* TlCdBr₃(010) slab in Pnma, #62, 8.2 Å thick: DFT (PBEsol) (remark: doubtful: a label or description may not fit the structure that was computed) electron affinity (EA) 3.06 eV
* KAgSe(100) slab in P4/nmm, #129, 13.3 Å thick: r2SCAN+D3(BJ)-ATM electron affinity (EA) 2.70 eV
* ordered Mg₀.₅Hg₀.₅S(100) slab in Pna2₁, #33, 7.1 Å thick: r2SCAN meta-GGA electron affinity (EA) 4.10 eV
* ordered CdS₀.₅Te₀.₅(010) slab in Pmc2₁, #26, 22.5 Å thick: r2SCAN+D3(BJ) electron affinity (EA) 4.38 eV
* SnPt₃S₂Se₆ in Pm, #6, nanosheet, 1-layer: DFT-LDA (remark: doubtful) electron affinity (EA) 4.91 eV
* calcium nitride chloride(112̄0) slab in P6₃/mmc, #194, 5.4 Å thick: r2SCAN+D3(BJ) (remark: doubtful: the result may owe much to the strain of another method's geometry) electron affinity (EA) 1.90 eV
* ordered Mg₀.₂₅Cd₀.₇₅S₀.₂₅Se₀.₇₅(010) slab in Cm, #8, 8.5 Å thick: PBEsol+D3(BJ) electron affinity (EA) 4.18 eV
* K2TlBr3 in Immm, (100) surface, 9.3 Å film: BLYP electron affinity (EA) 1.50 eV